| Compound | Case | Functional | Remark | Result |
|---|---|---|---|---|
| adsorbate-free Cu(111) surface | ordered monolayer of the carboxylic acid C19H38O2 (R-COOH → RCOO* + ½ H2, R = octadecyl) | r2SCAN+rVV10 on rev-vdW-DF2 geometries | not checked against measurements; a small difference, which magnifies errors | differential reaction energy per molecule from 3.64 to 4.55 molecules/nm² (negative = favorable) -2.3 eV; differential reaction energy per molecule from 4.55 to 5.21 molecules/nm² (negative = favorable) -2.5 eV |
| otherwise H-covered Ge/Si(001)-(2×1) with 1 ML Ge | reaction Cl* + H* → HCl(g) (recombinative desorption) at the two atoms of one dimer (Ge-Cl and Ge-H), A = 2.36 nm² per surface cell | r2SCAN+rVV10 | not checked against measurements | net reaction energy to the desorbed, separated products 2.20 eV; pre-desorption reaction energy (to adsorbed products) 1.86 eV; desorption energy of the gas-phase product 0.34 eV |